When the reaction Si-N + HCl → Si-Cl + H-N of one molecule with one Si-N bond in vitreous Si₂N₂O (at one 1.73 Å bond picked for a low transition state, with the attacked Si bonded to 1 O and 3 N, and the leaving N to 3 Si at angles of 93° and 156° to the bond, in the product) is calculated with r2SCAN+rVV10 (remark: a learned potential made the glass; the attacked bond doesn't fully break), the separation between the Si under attack and the departing N is 1.94 angstrom, the Si–Cl_mol distance at the attacked Si is 2.13 angstrom, the Cl(molecule)–H(transferred) distance is 3.69 angstrom and the distance of the transferred hydrogen atom from the leaving nitrogen atom is 1.03 angstrom.